DFT results

Q: What does r2SCAN+rVV10 give for a free-standing (111) slab of monoclinic (P21/c) ZrO<sub>2</sub> with 5 cation layers (NH<sub>3</sub> uptake: 3 per 49 Å² per face) (remark: not checked against measurements; sensitive to the arrangement of H; the k-mesh can miss a band edge)?
A: The electron affinity (from the bulk band edge, mean of both faces) is 0.38 eV.

Task: estimate the r2SCAN+rVV10 result for Ba-doped monoclinic Hf<sub>0.5</sub>Zr<sub>0.5</sub>O<sub>2</sub> (P21/c) with Ba on 3.12% of cation sites and charge-compensating vacancies on 1.56% of O sites (epitaxial constraint: polar phase (001), biaxial strain -1%, orientation of lowest energy for this phase, 1 SQS, Zr<sub>16</sub>Hf<sub>15</sub>BaO<sub>63</sub>) (remark: not checked against measurements).
Answer: shortest edge of the pseudocubic cell 4.992 Å, middle edge of the pseudocubic cell 5.219 Å and longest edge of the pseudocubic cell 5.311 Å

Q: What does CCSD(T)//ωB97X-D3(BJ) give for the ionizing electron–VO(OH)<sub>3</sub> collision in the gas phase that yields the VO(OH)<sub>2</sub> cation, a neutral OH fragment and 2 free electrons (remark: not checked against measurements; some of this molecule's thresholds have a large triples correction)?
A: The thermochemical threshold energy at 0 K is 12.90 eV.

Task: estimate the r²SCAN result for a Zn atom (bonded to 4 O; 3.64 Å from the defect) at an O vacancy holding one H (charge -1; as H on metal; the missing O was bonded to 1 Ga and 2 Zn; nearest metals Ga at 1.9 Å, Zn at 2.0 Å, Zn at 2.5 Å, Zn at 3.5 Å and Zn at 3.6 Å) in a-InGaZnO (In:Ga:Zn = 1:1:4) (remark: such values missed their lab check; a learned potential made the glass; metals trap two of the electrons, and in HSE06 such forms are almost never as stable as charge +1; includes a lasting rearrangement of the glass).
Answer: quadrupole coupling C_Q of ⁶⁷Zn -9.7 MHz and field-gradient asymmetry η 0.38

Task: estimate the RPBE//rev-vdW-DF2 result for the reaction Al(dmap)(CH3)* → Al(dmap)* + CH3* on Al-terminated θ-CuAl2(001) (dmap: 1-dimethylamino-2-propoxide) (remark: this method puts whole depositions too far uphill).
Answer: reaction energy (each species adsorbed separately) 0.21 eV

Q: What does HSE give for titanium incorporated on the silicon sublattice (Ti<sub>Si</sub>) in disilicon dinitride oxide (Si<sub>2</sub>N<sub>2</sub>O) [Cmc2<sub>1</sub>] (charge -2, spin 1, about C1 symmetry, nucleus: Si with 3 N at 1.64 to 1.76 Å and 1 O at 1.65 Å, 2.98 Å from the atom with the most spin, mean of 2 alike) (remark: this charge is never the stable one; the ground state is unsure)?
A: The net spin on the atom (in its Voronoi cell) is 0.020 electrons, the net s spin on the atom (in its PAW sphere) is 0.003 electrons, the net p spin on the atom (in its PAW sphere) is 0.004 electrons and the net d spin on the atom (in its PAW sphere) is 0.004 electrons.

Task: estimate the r2SCAN+rVV10//rev-vdW-DF2 result for SiClI_ad → SiI_ad + Cl_ad on PtSi (011) (Si-terminated, axes b < a < c) (remark: not checked against measurements).
Answer: reaction energy (each species adsorbed separately) -0.64 eV

Task: estimate the ωB97M-V//r2SCAN+rVV10 result for InMe3 adsorbed on hydroxylated monoclinic HfO2(001), with 7.6 bridging OH per nm² (molecular adsorption, coverage 0.95 nm⁻²) (remark: not checked against measurements).
Answer: adsorption energy (negative if bound) -1.24 eV

Q: What does LAK on r2SCAN geometries give for an O atom (bonded to 3 In and 1 Ga at 1.92 to 2.28 Å) in amorphous InGaZnO<sub>4</sub> generated with a cooling rate of 3 K/ps (quenched sample no. 8, free of defects) (remark: such values missed their lab check; a learned potential made the glass)?
A: The quadrupole coupling C_Q of ¹⁷O is -1.63 MHz.

Task: estimate the ωB97M-V//ωB97X-D3(BJ) result for gaseous RuH(PF3)⁺ (triplet, cation of: hydrido(trifluorophosphine)ruthenium) (remark: the singlet is spin-contaminated, so the true gap is probably about twice this).
Answer: electronic energy of the singlet relative to the triplet 0.29 eV

Q: What does rev-vdW-DF2//r2SCAN+rVV10 give for the reaction MeSH → CH3S* + H* (by C-H scission, with the H going to the surface's N; MeSH = methanethiol) on clean TiN(100) (surface cell area 1.16 nm²) (remark: r2SCAN+rVV10 missed its lab check on barriers)?
A: The activation barrier (from the adsorbed state) is 1.25 eV and the transition-state energy (relative to the separated reactants) is 0.53 eV.

Q: What does r²SCAN give for a tantalum interstitial defect (Ta<sub>i</sub>) in beta-silicon nitride (energetically preferred configuration in each charge state) (remark: not checked against measurements)?
A: The transition level above valence band (+2/+1) is 2.48 eV, the pressure coefficient of the transition level's height above the valence band (+2/+1) is 0 meV/GPa and the pressure coefficient of the transition level's depth below the conduction band (+2/+1) is 15 meV/GPa.